First-principles data

We ran r2SCAN+rVV10 with HSE06 band edges on interstitial Mg in monoclinic As2Se3 (P21/c) (remark: a lower state may be missing; a charge may not be stable; such peaks were too low in GaN) and found that its emission peak energy for radiative hole capture in charge state +1 is 1.19 eV. We ran r2SCAN with HSE06 band edges on interstitial F in HfO2 (Pca21) (remark: a lower state may be missing; such peaks were too low in GaN) and found that its peak emission energy Eem for electron capture at charge 0 (if radiative) is 3.07 eV.